Simulation summary

## gaseous NiF3, name: nickel trifluoride
ωB97M-V//ωB97X-D3(BJ) results
remark: not checked against measurements
vertical electron affinity (VEA): 4.34 eV
electron affinity (adiabatic): 4.84 eV
negative-ion vertical detachment energy: 5.34 eV

## H-covered Si(110) surface, band of the bend of SiH bonded to Ge and two Si (2 modes per cell) at the reacting site after the step H* + H* → H2(g) (at two bonded surface atoms (Si-H and Ge-H)), slab model with a cell area of 1.3 nm²
r²SCAN+rVV10 results
remark: the product may have lower forms
ω_harm (lowest mode of the band): 615 cm⁻¹
harmonic vibrational frequency of the band's highest mode: 636 cm⁻¹

## monoclinic Hf0.5Zr0.5O2, space group P21/c, doped with aluminum (6.25% of cation sites) and containing 1.56% compensating oxygen vacancies, polar-phase (111) in-plane lattice, ε∥ = -1%, this phase in its lowest-energy epitaxial orientation, single quasirandom Hf15Zr15Al2O63 supercell
DFT-r2SCAN results
remark: not checked against measurements; the monoclinic phase is strongly distorted
shortest pseudocubic lattice parameter: 5.059 Å
intermediate pseudocubic lattice parameter: 5.144 Å
long-axis lattice parameter of the pseudocubic cell: 5.361 Å

## low-density amorphous structure of InGaZnO4 at 5.53 grams per cubic centimetre, O atom (bonded to 1 In and 2 Ga at 1.86 to 2.17 Å), no defects, quench #2
LAK on r²SCAN geometries results
remark: such values missed their lab check; a learned potential made the glass
¹⁷O quadrupolar coupling constant C_Q: 3.36 MHz

## gaseous SnCl2(OMe2), name: dichloro(dimethyl ether)tin
ωB97M-V//ωB97X-D3(BJ) results
tin 5p content of the orbital containing the added electron in the fragmented negative ion: 88 %
chlorine 3p content of the orbital containing the added electron in the fragmented negative ion: 10 %
spatial extent (rms radius) of the excess-electron orbital in the fragmented anion: 2.1 Å

## Mo (Im-3m, no. 229), free-standing 1.37 nm thick (111) film, thickness 15 ML, temperature 300 K, current direction [10-1]
PBEsol + non-self-consistent spin-orbit coupling on rescaled r²SCAN geometries results
remark: not checked against measurements
ballistic conductance per unit width for a Fermi level shift of -0.2 eV: 10.9 G₀/nm
ballistic conductance per unit width for a Fermi level shift of -0.1 eV: 8.87 G₀/nm
ballistic conductance per unit width for a Fermi level shift of +0.1 eV: 8.23 G₀/nm
ballistic conductance per unit width for a Fermi level shift of +0.2 eV: 7.06 G₀/nm

## charge-compensated Co-doped HfO2, space group Pbcn (No. 60), 3.12% cation-site doping, 1.56% of O sites vacant, stress-free, Hf31CoO63 SQS supercell, one configuration
r²SCAN+rVV10 results
volume per cation: 36.35 Å³
net spin magnetization per simulation cell (FM initial moments): 3 Bohr magnetons

## Pca2₁ ZrO2 with 18.8% Al on cation sites, compensated by vacancies on 4.69% of O sites, stress-free, Zr26Al6O61 SQS supercell, one configuration
DFT-PBEsol results
remark: not checked against measurements; the polar phase is strongly distorted
cell length a: 5.208 Å
lattice constant b: 4.986 Å
unit-cell parameter c: 5.048 Å

## beta-Ga2O3 (C2/m, no. 12), Li_Ga defect, Ga site in a shell of 4 O, mean radius 1.84 Å, charge states +1 and 0 with net moments of 3 μB and 2 μB respectively, the 0 state being metastable
DD-r²SCAN results
remark: the spin is unsure; the host also self-traps holes; such barriers missed their lab check, and real ones can be far lower
Marcus barrier for valence-band hole capture by the 0 charge state: 0.06 eV

## gaseous GaH3(SMe2), name: (dimethyl sulfide)trihydridogallium
B2GP-PLYP-D3(BJ)//ωB97X-D3(BJ) results
remark: not checked against measurements
vertical IP: 9.86 eV

## wurtzite GaN (P63mc), interstitial Ag, net spin 1 μB at charge +2 and 0 μB at charge +1
DFT-HSE06 results
configuration-coordinate difference ΔQ between the q = +2 and q = +1 equilibrium geometries: 2.05 amu^½ Å
maximum atomic displacement between charge states +2 and +1: 0.13 Å

## gaseous MgF(NH2), name: amidofluoromagnesium
ωB97X-D3(BJ) results
zero-point energy: 0.707 eV
lowest harmonic vibrational wavenumber: 145 cm⁻¹
highest harmonic vibrational frequency: 3672 cm⁻¹

## fcc Rh(110) with an O coverage of 8.2 atoms/nm², randomly deposited and annealed, mean over 2 configurations, 123 Å² surface unit cell
PBEsol + Boltzmann transport results
remark: the same calculation in r2SCAN missed its lab check
diffuse scattering fraction 1 - p (0 for specular scattering): 0.882
surface-scattering contribution to the resistivity–thickness product per surface, thick-film limit, averaged over current directions: 5.29 μΩ cm nm
Δρ·d per surface, thick-film limit, I ∥ [1-10]: 3.84 μΩ cm nm
Δρ·d per surface, thick-film limit, I ∥ [001]: 6.74 μΩ cm nm

## wurtzite Ga0.75Sc0.25N with In on 16.7% of the cation sites, stress-free, one quasi-random Ga28Sc12In8N48 cell
DFT-PBEsol results
remark: not checked against measurements
cell length a: 3.324 Å
unit-cell parameter c: 5.292 Å

## β-Si3N4 (P63/m, no. 176), Se_N defect, N site in a shell of 3 Si, mean radius 1.73 Å, charge states +2 and +1 with net moments of 1 μB and 0 μB respectively, the +1 state being metastable
HISS results
remark: such values missed their lab check
Franck–Condon relaxation energy in charge state +2 after a vertical transition from charge state +1: 0.79 eV
SHR in charge state +2, from the geometry of charge state +1: 12
1D effective phonon energy ħΩ, charge +2, +2/+1 CCD: 57 meV
Franck–Condon relaxation energy in charge state +1 after a vertical transition from charge state +2: 0.90 eV
SHR in charge state +1, from the geometry of charge state +2: 13
1D effective phonon energy ħΩ, charge +1, +2/+1 CCD: 62 meV

## 1-dimethylamino-2-methyl-2-propanol adsorbed on bare Cu(111), coverage 1.14 per nm², intact
rev-vdW-DF2 results
shortest O_ads–Cu_surf bond distance: 2.23 Å